First-principles data

r2SCAN predicts that ZnNbF6 (P-1) has a formation enthalpy of -3.0 eV per atom.

r2SCAN+rVV10 gives InGaSe (C2/m, no. 12) a formation enthalpy of -0.3 eV per atom.

r2SCAN gives Y4MnN5 (Pmmm, no. 47) a formation enthalpy of -1.6 eV per atom.

r2SCAN predicts that SrPbHf2O6 (R3, no. 146) has a formation enthalpy of -3.2 eV per atom.

HSE06 predicts that PbBe(CO3)2 (C2, no. 5) has a formation enthalpy of -1.7 eV per atom.

r2SCAN+rVV10 predicts that Cu5AlO3S (P-3m1, no. 164) has a formation enthalpy of -1.1 eV per atom.

r2SCAN gives GdLuY2RuBr5 (P1, no. 1) a formation enthalpy of -1.6 eV per atom.

HSE06 predicts that La2AlTaO4N2 (I4/mmm) has a formation enthalpy of -2.6 eV per atom.